r2SCAN predicts that substitutional Cl on the O site in cubic ReO3 (1 in 24) (remark: doubtful) has a density of states within about 0.4 eV of the Fermi energy of 0.281 states/eV per atom.

PBE gives hexagonal InAl3C3 [P-6m2, #187] a density of states within about 0.4 eV of the Fermi energy of 0.248 states/eV per atom.

PBE gives substitutional Ru on the Pd site (next to 12 Pd) in trigonal PtPd2 [P-3m1, #164] (1 in 16) (remark: doubtful) a density of states within about 0.4 eV of the Fermi energy of 1.565 states/eV per atom.

PBE gives substitutional Ge on the Sn site (4-fold site) in hexagonal BaSn5 [P6/mmm, #191] (3.33% Ge) a density of states within about 0.4 eV of the Fermi energy of 0.464 states/eV per atom.

PBE gives tetragonal Hf2GaSb3 [P-4m2, #115] a density of states within about 0.4 eV of the Fermi energy of 0.358 states/eV per atom.

PBEsol predicts that P substituting for O in OsO2 [P42/mnm] (1 in 16) has a density of states within about 0.4 eV of the Fermi energy of 0.540 states/eV per atom.

r2SCAN gives rhombohedral Ti7WC4 [R3m, #160] (remark: doubtful: the average over energy may be far from the value at the Fermi level itself, and can even change the other way) a density of states within about 0.4 eV of the Fermi energy of 0.585 states/eV per atom.

PBE predicts that a 2D sheet of HfSn2TeS4Se has a density of states within about 0.4 eV of the Fermi energy of 0.162 states/eV per atom.

r2SCAN gives substitutional Au on the Ni site (site 2 of 3) in tetragonal Ni3Cu3Al2 [P-4m2, #115] (1 in 12) a density of states within about 0.4 eV of the Fermi energy of 0.363 states/eV per atom.

PBE gives a neutral vacant Co site in tetragonal FeCoPtNi [P4/mmm, #123] (32-atom cell) a density of states within about 0.4 eV of the Fermi energy of 0.872 states/eV per atom, a spin polarization near E_F of -46.12 %, a net magnetic moment of the simulation cell (spin only) of 42.37 μ_B and a largest local magnetic moment (spin contribution) of 2.964 μ_B.

PBEsol predicts that substitutional Ge on the Sb site (site 2 of 2) in trigonal In3PSb2 [P3m1, #156] (5.56% Ge) has a density of states within about 0.4 eV of the Fermi energy of 0.099 states/eV per atom.

rSCAN predicts that a neutral vacant Mo site (site 2 of 2) in trigonal MoSiC2 [P3m1, #156] (32-atom cell) has a density of states within about 0.4 eV of the Fermi energy of 0.406 states/eV per atom.

r2SCAN gives orthorhombic TaWN2 [Pmm2, #25] (under +1% of biaxial strain in the (010) plane ({11-20} on the underlying hexagonal axes)) a density of states within about 0.4 eV of the Fermi energy of 0.389 states/eV per atom.

r2SCAN predicts that Bi substituting for Sn (site 4 of 5) in SiSn [R3m] (20% Bi) (remark: doubtful) has a density of states within about 0.4 eV of the Fermi energy of 0.307 states/eV per atom.

PBE gives substitutional Ag on the Al site in rhombohedral TaAlCSi [R3m, #160] (25% Ag) a density of states within about 0.4 eV of the Fermi energy of 0.290 states/eV per atom.

r2SCAN gives La3Pt3In2Ga [Amm2] a density of states within about 0.4 eV of the Fermi energy of 0.624 states/eV per atom and a ΔE_mix vs. P-62m LaPtIn and P-62m LaPtGa of 0.226 meV/atom.

PBE gives a neutral N interstitial in rhombohedral HfZrCN [R3m, #160] (28-atom cell) a density of states within about 0.4 eV of the Fermi energy of 0.233 states/eV per atom.

r2SCAN gives tetragonal Ca2ZrRuO6 [I4/m, #87] a density of states within about 0.4 eV of the Fermi energy of 0.235 states/eV per atom, a spin polarization near E_F of -99.49 % and a largest local magnetic moment (spin contribution) of 1.121 μ_B.

r2SCAN gives Zr substituting for Nb (site 1 of 4) in TaNb4N5 [Amm2] (12.5% Zr) a density of states within about 0.4 eV of the Fermi energy of 0.206 states/eV per atom.

rSCAN gives Al a density of states within about 0.4 eV of the Fermi energy of 0.372 states/eV per atom.

LDA gives a neutral vacant Ru site in tetragonal TiRuO4 [P-42_1m, #113] (24-atom cell) (remark: doubtful: the average over energy may be far from the value at the Fermi level itself, and can even change the other way) a density of states within about 0.4 eV of the Fermi energy of 0.504 states/eV per atom.

LAK predicts that substitutional Ni on the Fe site in hexagonal BaFe2Al9 [P6/mmm, #191] (1 in 4) has a density of states within about 0.4 eV of the Fermi energy of 0.415 states/eV per atom.

PBE gives substitutional Al on the Ni site in tetragonal RuCoNi2Si8 [P4/mmm, #123] (1 in 4) a density of states within about 0.4 eV of the Fermi energy of 0.261 states/eV per atom.

PBEsol gives cubic perovskite BaNbO3 [Pm-3m] a density of states within about 0.4 eV of the Fermi energy of 0.242 states/eV per atom.

GFN1-xTB (tight binding) gives P substituting for S in NbWS2Se2 [P-6m2] (25% P) a density of states within about 0.4 eV of the Fermi energy of 0.478 states/eV per atom.

LDA predicts that rhombohedral SbGaSe2Te [R3m, #160] has a density of states within about 0.4 eV of the Fermi energy of 0.213 states/eV per atom.

PBE gives monoclinic TaNbC2 [Pm, #6] (remark: doubtful: the cells may differ in a second way, such as a distortion that only some of them made, so their differences needn't come from the stated change) a density of states within about 0.4 eV of the Fermi energy of 0.471 states/eV per atom.

rVV10 gives trigonal Pt2S3Te [P3m1, #156] a density of states within about 0.4 eV of the Fermi energy of 0.243 states/eV per atom.

r2SCAN+D4 predicts that cubic SeS3 [Im-3m, #229] has a density of states within about 0.4 eV of the Fermi energy of 0.459 states/eV per atom.

PBEsol gives O substituting for N in HfWN2 [P-6m2] (1 in 18) a density of states within about 0.4 eV of the Fermi energy of 0.403 states/eV per atom.

RPBE predicts that substitutional Bi on the Sn site (next to 4 Sn) in trigonal SnGe [P3m1, #156] (1 in 12) has a density of states within about 0.4 eV of the Fermi energy of 0.177 states/eV per atom.

PBEsol predicts that tetragonal LaEuP2O8 [I-4m2, #119] has a density of states within about 0.4 eV of the Fermi energy of 0.712 states/eV per atom, a spin polarization near E_F of 93.87 % and a largest local magnetic moment (spin contribution) of 6.025 μ_B.